Within r2SCAN+rVV10, the ligand transfer F* + BCl3 → Cl* + BFCl2, which hands Cl to a top Sn atom (originally bonded to 6 F; already with 1 Cl in place of as many F) on SnF4(001) (1.65 nm² cell) (remark: the product has a lower form) is found to have a r(Cl–Sn) for the newly formed bond, product of 2.53 Å.